DFT results

TaNbCTe (Imm2) | DFT (PBE) | a-axis length 3.198 Å | length of lattice vector b 3.322 Å | c 12.50 Å | volumetric mass density 10.35 g cm⁻³ | average nearest-neighbor distance ⟨dNN⟩ 2.446 Å | minimum interatomic distance 2.306 Å
NbWSe2Te2 (P3m1), P substituting for Se (next to 3 Nb), 1 in 8 | rev-vdW-DF2 | electronic density of states near the Fermi level (within about 0.4 eV) 0.431 states/eV per atom
rhombohedral Sn2SbCl (R-3m, rhombohedral) | WC | volume per atom 29.0 Å3/atom
trigonal SiGe2 (P3m1, trigonal) | DFT-LDA | theoretical largest eigenvalue gap in the neighborhood of the Fermi level 0.398 eV | theoretical HOMO-LUMO gap 0.398 eV
alpha-Mn3O4, Cu dopant on a Mn site (CuMn) (site 1 of 2), 1 in 12 | revPBE (remark: not the ground state) | total magnetic moment per cell 46 μB | highest spin magnetic moment among all atomic sites 4.477 μB
FeB-type TiSi, Hf dopant on a Ti site (HfTi), 25% Hf | DFT (PBEsol) | a-axis length 6.566 Å | length of lattice vector b 3.654 Å | c 5.035 Å | avg. dopant–NN distance (7 neighbors) 2.681 Å | relative change in mean atomic volume 4.086 %
rutile SnO2 (P42/mnm), (100) surface, 4.8 Å film | PBE+D3 | surface formation energy 1.31 J/m^2
Mg8Si3Ge (Pm-3m) | PET-OMat-S (machine-learned potential) | polycrystalline transverse sound velocity 4.462 km s⁻¹ | Debye temperature from elastic constants 527.1 K